Simulation summary

We ran GGA-PBE on C15 SrIr2 and found that its density is 13.50 g/cm³, its energy above competing phases is -156 meV/atom, its cohesive energy is 5.68 eV/atom and its states at Fermi level is 1.25 per eV per atom.
When Ba4Al2Hf2O11 (space group Cm) is calculated with r2SCAN meta-GGA, the density is 6.64 g/cm³, the energy above competing phases is 35 meV/atom and the cohesive energy is 6.54 eV/atom.
When ZnNiF6 (space group P-31c) is calculated with r2SCAN+rVV10, the density is 4.04 g/cm³, the energy above competing phases is 52 meV/atom and the cohesive energy is 3.52 eV/atom.
We ran r2SCAN meta-GGA on B1 K1 N2 Na2 (space group I4/mmm) and found that its density is 2.26 g/cm³, its energy above competing phases is -36 meV/atom and its cohesive energy is 3.78 eV/atom.
When CaCuN (space group P42/mmc) is calculated with r2SCAN+rVV10, the density is 4.34 g/cm³, the energy above competing phases is -57 meV/atom and the cohesive energy is 4.40 eV/atom.
We ran r2SCAN meta-GGA on Ca1 Hf2 Pt2 (space group I4/mmm) (nonmagnetic calculation) and found that its density is 12.76 g/cm³, its cohesive energy is 6.15 eV/atom and its states at Fermi level is 0.61 per eV per atom.
When monoclinic Cu2SiS3 is calculated with r2SCAN meta-GGA, the density is 3.99 g/cm³, the energy above competing phases is 6 meV/atom and the cohesive energy is 4.10 eV/atom. As measured, it has a density of 3.63 g/cm³ (low-temperature).
When KFe(CN)3 (space group Fm-3m) is calculated with r2SCAN+rVV10, the density is 2.38 g/cm³, the energy above competing phases is 80 meV/atom and the cohesive energy is 5.59 eV/atom.